- non-crystalline InGaZnO4 formed by cooling at 270 kelvin per picosecond, Zn atom (bonded to 3 O and 1 H; to 4 O without the defect; 1.72 Å from the defect) at an O vacancy holding one H (charge -1; as H on metal; the missing O was bonded to 2 In and 2 Zn; nearest metals Zn at 1.7 Å, Zn at 1.9 Å, In at 2.7 Å, In at 2.7 Å and Ga at 3.2 Å): r2SCAN (remark: such values missed their lab check; a learned potential made the glass; metals trap two of the electrons, and in HSE06 such forms are almost never as stable as charge +1; includes a lasting rearrangement of the glass) quadrupole coupling C_Q of ⁶⁷Zn 28.2 MHz, field-gradient asymmetry η 0.42